Calculations on a bilayer of H-MoSTe (S-Mo-Te from the bottom) on H-MoSTe (Te-Mo-S from the bottom) in AbA CbC stacking (sites lettered from the bottom, anions in capitals) with rev-vdW-DF2 (remark: not checked against measurements) yield a frequency of the shearing vibration between rigid layers of 19.9 1/cm and a layer-breathing phonon frequency with the layers treated as rigid of 29.4 1/cm.

Calculations on a parallel bilayer of CdI2-type CaBr2 in AbC AbC stacking (sites lettered from the bottom, anions in capitals) with optB86b-vdW (remark: not checked against measurements) yield a frequency of the shearing vibration between rigid layers of 15.2 1/cm and a layer-breathing phonon frequency with the layers treated as rigid of 29.6 1/cm.

Calculations on a stack of two identically oriented CdBr2 monolayers arranged as AbC AbC (sites lettered from the bottom, anions in capitals) with optB86b-vdW (remark: not checked against measurements) yield a frequency of the shearing vibration between rigid layers of 13.4 1/cm and a layer-breathing phonon frequency with the layers treated as rigid of 25.8 1/cm.